DFT results

Compound	Theory	Remark	Result
As18Ge12Sb25Se45 glass	DFT-r2SCAN	a learned potential made the glass	low-frequency dielectric constant 17.2
amorphous Zr63Hf22La15 oxide	r2SCAN+rVV10	a learned potential made the glass	dens. 6.445 g/cc; elastic modulus 129 GPa; mean number of nearest neighbours around a cation 6.58; average nearest-neighbor bond length 2.189 Å; formation energy relative to the pure elements -3.71 eV atom⁻¹
Sn0.57Zn0.36Ga0.07O1.605 glass	DFT-r2SCAN	a learned potential made the glass	low-frequency dielectric constant 14.3
amorphous Zr42Ti30Hf28 oxide	r2SCAN with HSE06's shift	a learned potential made the glass	calculated Tauc band gap 4.35 eV; refractive index at a wavelength of 633 nm 2.212
Mo24Ta76 glass	DFT-r2SCAN	a learned potential made the glass	dens. 14.80 g/cc; mean number of nearest neighbours 12.8; average nearest-neighbor bond length 2.973 Å; formation energy relative to the pure elements 0.160 eV atom⁻¹
Hf0.43Zr0.24La0.06Te0.27O1.97 glass	r2SCAN+rVV10	a learned potential made the glass	dens. 6.927 g/cc; elastic modulus 93.2 GPa; mean number of nearest neighbours around a cation 5.73; average nearest-neighbor bond length 2.107 Å; formation energy relative to the pure elements -2.99 eV atom⁻¹
Al0.59Zr0.17Ti0.16Sr0.08O1.625 glass	DFT-r2SCAN	a learned potential made the glass	low-frequency dielectric constant 12.8
Ta0.56Si0.35Hf0.09O2.28 glass	r2SCAN with HSE06's shift	a learned potential made the glass	calculated Tauc band gap 5.03 eV; refractive index at a wavelength of 633 nm 1.857
Si0.66Mg0.19Zr0.15OxNy glass (N/(N+O) = 0.12)	r2SCAN+rVV10	a learned potential made the glass	dens. 3.049 g/cc; elastic modulus 99.2 GPa; mean number of nearest neighbours around a cation 4.42; average nearest-neighbor bond length 1.819 Å; formation energy relative to the pure elements -2.80 eV atom⁻¹
Si0.71Ca0.29O1.71 glass	DFT-r2SCAN	a learned potential made the glass	low-frequency dielectric constant 6.41
Hf0.34Al0.33Zr0.33O1.835 glass	r2SCAN+rVV10	a learned potential made the glass	dens. 6.356 g/cc; elastic modulus 154 GPa; mean number of nearest neighbours around a cation 5.89; average nearest-neighbor bond length 2.038 Å; formation energy relative to the pure elements -3.54 eV atom⁻¹
Si0.51B0.49OxNy glass (N/(N+O) = 0.32)	r2SCAN+rVV10	a learned potential made the glass	dens. 2.284 g/cc; elastic modulus 92.3 GPa; mean number of nearest neighbours around a cation 3.47; average nearest-neighbor bond length 1.558 Å; formation energy relative to the pure elements -2.12 eV atom⁻¹